Simulation summary

According to DFT-r2SCAN, the (010) surface of Ni5Si in Cmmm (20.4 Å film) (remark: doubtful) has a work function of 4.86 eV.